{"formula": "double perovskite MgLa2GeO6", "case": "under biaxial strain of -3% in the (0001) plane, other dimensions fixed", "xc": "TASK", "effective mass of electrons [m0]": 1.30}
{"formula": "ordered Al0.75Ga0.25O", "sg": "C2", "case": "+1% (001) biaxial strain", "xc": "vdW-DF3-opt2", "remark": "doubtful", "effective mass of electrons [m0]": 0.94}
{"formula": "CaSbO3", "sg": "C2/m", "case": "same cell size and shape as SrSbO3", "xc": "DFT-LDA", "effective mass of electrons [m0]": 0.49}
{"formula": "Pb2SnTiO6", "sg": "Fm-3m", "xc": "DFT (r2SCAN)", "effective mass of electrons [m0]": 0.30}
{"formula": "CuS2C2O6H6", "sg": "P-1", "xc": "mBEEF", "remark": "doubtful", "effective mass of electrons [m0]": 4.73}
{"formula": "ordered In0.2Ga0.8P0.4As0.6", "sg": "Imm2", "case": "-3% (001) biaxial strain", "xc": "DFT (PBEsol)", "effective mass of electrons [m0]": 0.05}
{"formula": "ordered Sn1.5GeSi0.5N4", "sg": "R3m", "case": "uniaxially strained by +0.5% along [1-100]", "xc": "DFT (r2SCAN)", "effective mass of electrons [m0]": 0.21}
{"formula": "ZnIn4P4Se", "sg": "R3m", "case": "same cell size and shape as ZnIn4P4S", "xc": "DFT (r2SCAN)", "effective mass of electrons [m0]": 0.09}